{"formula": "Mg3Nb2O8", "sg": "C2/m", "xc": "DFT-r2SCAN", "density [g/cm³]": 4.19, "energy above competing phases [meV/atom]": 47, "cohesive energy [eV/atom]": 6.08}
{"formula": "InAlO3", "sg": "Pna21, no. 33", "xc": "DFT-r2SCAN", "density [g/cm³]": 5.57, "energy above competing phases [meV/atom]": 79, "cohesive energy [eV/atom]": 5.40}
{"formula": "LiMg3InTe5", "sg": "P1, no. 1", "xc": "r2SCAN+rVV10", "density [g/cm³]": 4.17, "energy above competing phases [meV/atom]": 9, "cohesive energy [eV/atom]": 3.13}
{"formula": "NbVC2", "sg": "P63/mmc", "xc": "DFT-r2SCAN", "density [g/cm³]": 6.91, "energy above competing phases [meV/atom]": 111, "cohesive energy [eV/atom]": 7.10, "states at Fermi level [per eV per atom]": 0.29}
{"formula": "Cs2HgSnS4", "sg": "Pbca, no. 61", "xc": "r2SCAN+rVV10", "density [g/cm³]": 4.38, "energy above competing phases [meV/atom]": 53, "cohesive energy [eV/atom]": 3.14}
{"formula": "ordered Zr0.5Ti1.5Si", "sg": "Fmm2, no. 42", "xc": "DFT-r2SCAN", "density [g/cm³]": 4.90, "energy above competing phases [meV/atom]": 74, "cohesive energy [eV/atom]": 5.55, "states at Fermi level [per eV per atom]": 0.44}
{"formula": "Nb5Si2N8", "sg": "P-6m2, no. 187", "xc": "DFT-r2SCAN", "density [g/cm³]": 6.23, "energy above competing phases [meV/atom]": 71, "cohesive energy [eV/atom]": 6.56, "states at Fermi level [per eV per atom]": 0.22}
{"formula": "BaMn3(P2O7)2", "sg": "P21/c, no. 14", "xc": "r2SCAN+U", "density [g/cm³]": 3.85, "energy above competing phases [meV/atom]": -4}
{"formula": "La2SiO5", "sg": "P21/c", "xc": "DFT-r2SCAN", "density [g/cm³]": 5.46, "energy above competing phases [meV/atom]": -35, "cohesive energy [eV/atom]": 6.95}
{"formula": "VPtAl", "sg": "F-43m, no. 216", "xc": "DFT-r2SCAN", "density [g/cm³]": 9.05, "energy above competing phases [meV/atom]": 181, "cohesive energy [eV/atom]": 5.28}
{"formula": "ScCo7Ga16", "sg": "C2/m", "xc": "DFT-r2SCAN", "density [g/cm³]": 7.05, "energy above competing phases [meV/atom]": 93, "cohesive energy [eV/atom]": 3.62, "states at Fermi level [per eV per atom]": 0.26}
{"formula": "Sr7Ru2O12", "sg": "P21212", "xc": "DFT-r2SCAN", "density [g/cm³]": 5.30, "energy above competing phases [meV/atom]": 73, "cohesive energy [eV/atom]": 5.26}